Computed values

a-InGaZnO4 at a low density of 5.53 g/cm³, Ga atom (bonded to 4 O; to 5 O without the defect; 2.24 Å from the defect) at an O vacancy holding one H (charge -1; as H on metal; the missing O was bonded to 1 Ga and 3 Zn; nearest metals Zn at 2.0 Å, Ga at 2.2 Å, Zn at 2.5 Å, Zn at 2.5 Å and Zn at 2.7 Å) by DFT (r2SCAN) (remark: such values missed their lab check; a learned potential made the glass; it may ionize in a larger cell; metals trap two of the electrons, and in HSE06 such forms are almost never as stable as charge +1) => quadrupole interaction constant C_Q of the ⁷¹Ga nucleus 42.7 MHz, ηQ 0.51
amorphous In-Ga-Zn oxide (In:Ga:Zn = 2:2:1), Ga atom (bonded to 5 O; 3.99 Å from the defect) at interstitial H (charge -1; as H on metal; nearest metals Zn at 1.6 Å, In at 2.0 Å, In at 3.3 Å, Ga at 3.4 Å and In at 3.6 Å) by DFT (r2SCAN) (remark: such values missed their lab check; a learned potential made the glass; usually not the lowest form at this charge; includes a lasting rearrangement of the glass) => quadrupole interaction constant C_Q of the ⁷¹Ga nucleus -14.6 MHz, ηQ 0.66